Computed values

With r2SCAN, we obtain for Mn2Cu3ZnAl2 in P-4m2 a cell volume per atom of 13.2 Å3/atom.

Calculations on TiSBr in Pmmn, no. 59 with r2SCAN+rVV10 yield a maximum local magnetic moment of 0.52 μ_B, a magnetic polarization J of 0.00 T, an absolute DOS spin polarization at E_F of 0.0 % and an energy of the lowest non-ferromagnetic order relative to the ferromagnetic state of -12 meV per magnetic atom.